Calculated properties

Compound, Space group, System, Theory, Remark, Result
Ba2 In1 O6 Re1, Fm3̄m, -, DFT-LDA, doubtful: it includes the strain energy of another functional's geometry, formation energy -2.48 eV per atom
iron, I4/mmm, under biaxial strain of +1.6% in the (001) plane, MACE-MPA-0 (machine-learned potential), doubtful, "energy relative to the unstrained cell 1.239 meV/atom; mean in-plane stress, positive in tension 0.990 GPa"
Ta1 W1, Cmmm, -, PET-OMat-S (machine-learned potential), -, volume 17.1 Å³ per atom
Al1 C2 Ta1, P3m1, -, DFT (PBEsol), -, density 8.113 g/cm³; mean distance to the nearest neighbour 2.054 Å; lattice constant a 3.520 Å; lattice constant c 8.847 Å; mean distance from the Ta site to its first shell of neighbours 2.097 Å
Ti1 W1, Pm3̄m, +2.4% strain applied along the [111] axis, SevenNet-0 (machine-learned potential), -, volume 15.8 Å³ per atom
Mo1 Se2 Te2 W1, P3m1, at 0.5 gigapascals, DFT-LDA, -, hole mass (harmonic mean over directions) 1.026 m_e
O2 Sn1 Zn1, I4mm, -, PBE+D3(BJ), doubtful, mean electronic relative permittivity 5.280; long-wavelength refractive index (mean over directions) 2.298
Mo3 N4 W1, C2/m, +3% strain applied along the [010] axis, PET-OMat-S (machine-learned potential), -, volume 10.2 Å³ per atom